r2SCAN+rVV10 predicts that an N atom (in C4H12NSi; bonded to 2 C and Si) of the adsorbed product of the step N-H* + SiH2(NEt2)2 → N-SiH2(NEt2)* + HNEt2 on (0001) face of beta-Si3N4 bearing 6.0 NH2 and 6.0 NH species per square nanometre (adsorption density 0.67 nm⁻²) (remark: the product may have lower forms) has an interatomic distance between bonded N and C atoms of 1.46 Å, an interatomic distance between bonded N and Si atoms of 1.73 Å and a height above the topmost non-hydrogen atom of the adsorbate-free surface of 2.3 Å. r2SCAN+rVV10 gives an N atom (in a molecule with no bond to the surface; bonded to 2 C and Si; accepting an H bond from O) of intact adsorbed SiH3(NiPr2) on α-cristobalite SiO2(101) with 4.9 single silanols per nm² (coverage 0.61 per nm²) an interatomic distance between bonded N and C atoms of 1.49 Å, an interatomic distance between bonded N and Si atoms of 1.75 Å, a length of the hydrogen bond accepted from oxygen, measured between H and the acceptor of 1.80 Å and a height above the topmost non-hydrogen atom of the adsorbate-free surface of 2.2 Å.